According to DFT (r2SCAN), Al solute at the Σ3 (111)[1-10] STGB in fcc Ir (substituting for Ir in the grain-boundary plane, one solute per 0.77 nm² of GB area) (remark: this method missed its lab check) has a segregation energy ΔE_seg from a bulk Ir substitutional site (negative if bound) of -0.15 eV.